{"compound": "Mg4GaSn", "space_group": "P4/mmm", "method": "DFT (PBEsol)", "remark": "without LO-TO splitting", "highest zone-center phonon [cm-1]": 245}